Simulation summary

We ran PBEsol+SOC on Ta2Cr2AlC3 [P63/mmc] (+1% biaxial strain in the (0001) plane) and found that its magnetic moment is 0.25 μB per atom.